With vdW-DF-cx, we obtain for the (001) surface of MoSi2O6 (space group C2/c) (7.3 Å film) (remark: doubtful: it includes the strain energy of another functional's geometry) a surface energy per unit area of 2.30 J m-2.
Calculations on Mn2Co8AlIn5 (space group P2/m) with DFT (PBEsol) yield a theoretical band gap E_g of 0.00 eV.
With DFT (r2SCAN), we obtain for the (100) orthorhombic Ga5Co2Sr surface (space group Immm, No. 71) (5.9 Å film) a N(E) within ~0.2 eV of E_F of 0.530 states/eV per atom.
With DFT (PBEsol), we obtain for the (100) surface of LaMnTiGe2 (space group I-4m2) (4.1 Å film) (remark: doubtful) a total magnetic moment per atom of 0.23 μB per atom.